Calculated properties

wurtzite AlN (P63mc), C on N's site, charge +2, spin 1/2, about Cs symmetry, nucleus: Al with 3 N at 1.84 to 1.89 Å and 1 C at 2.30 Å, 2.3 Å from the atom with the most spin, mean of 2 alike by PBEsol on HSE06 geometries (remark: this charge is never the stable one; the ground state is unsure; the isotropic part lacks core polarization) => ²⁷Al isotropic hyperfine coupling constant 30.5 MHz, axial part b of the aluminum-27 hyperfine interaction (A∥ = A_iso + 2b) 7.66 MHz
corundum (Al2O3), antimony replacing aluminum, charge +1, spin 1/2, about C3 symmetry, nucleus: Al with 6 O at 1.83 to 2.00 Å, 3.47 Å from the atom with the most spin, mean of 3 alike by DD-PBE0 on HSE06 geometries (remark: this charge is never the stable one; the isotropic part lacks core polarization) => ²⁷Al isotropic hyperfine coupling constant -2.27 MHz, axial part b of the aluminum-27 hyperfine interaction (A∥ = A_iso + 2b) 0.49 MHz